When Ti3MoN2 in Imm2, No. 44 ((001) plane strained biaxially by -1%) is calculated with DFT (PBE), the computed band gap is 0.0 eV. When hafnium titanate in I-4m2, No. 119 (+1.5% shear deformation between [110] and [001]) is calculated with DFT (PBE) (remark: doubtful), the hole mass (harmonic mean over directions) is 2.574 m_e.